Calculated properties

With HSE06, we obtain for Ru on Ti's site in rutile TiO2 (P42/mnm) (charge -1, spin 1/2, about D2h symmetry, nucleus: Ti with 6 O at 1.94 to 2.01 Å, 3.57 Å from the atom with the most spin, mean of 4 alike) (remark: hardly checked against measurements for such a metal) a ⁴⁷Ti principal hyperfine coupling constant (smallest in magnitude) of 0.49 MHz, a principal value of A(⁴⁷Ti) with the second-largest magnitude of 0.54 MHz, a principal titanium-47 hyperfine parameter of greatest magnitude of 0.97 MHz and a core-polarization contribution to the ⁴⁷Ti isotropic hyperfine coupling of 0.39 MHz.
Calculations on carbon at the oxygen position next to titanium at the hafnium position in ferroelectric orthorhombic HfO₂ (charge +1, spin 1/2, on the O site with 3 Hf at a mean 2.10 Å, about C1 symmetry, nucleus: Ti with 6 O at 1.92 to 2.20 Å and 1 C at 1.94 Å, part of the defect, 1.94 Å from the atom with the most spin) with HSE06 (remark: transition-metal guests' couplings missed their lab check; this charge is never the stable one; much of the isotropic part may be the PAW potential's error; the electron may be partly the host's own; the orbital term is left out, and may be large) yield a ⁴⁷Ti principal hyperfine coupling constant (smallest in magnitude) of -2.32 MHz, a principal value of A(⁴⁷Ti) with the second-largest magnitude of 7.72 MHz, a principal titanium-47 hyperfine parameter of greatest magnitude of 9.82 MHz and a core-polarization contribution to the ⁴⁷Ti isotropic hyperfine coupling of 5.84 MHz.